First-principles data

| compound | system | theory | remark | isotropic HFCC of ²⁹Si [MHz] | anisotropic ²⁹Si hyperfine constant b (A∥ = a + 2b) [MHz] |
|---|---|---|---|---|---|
| diamond cubic silicon | substitutional Zn impurity complexed with Cu in an interstitial position, charge +1, spin 1, about C3v symmetry, nucleus: Si with 4 Si at 2.35 to 2.38 Å and 1 Cu at 2.55 Å, 2.35 Å from the atom with the most spin, mean of 3 alike | PBEsol on HSE06 geometries | the ground state is unsure; probably depends on the cell's size; the isotropic part lacks core polarization | 2.07 | -0.85 |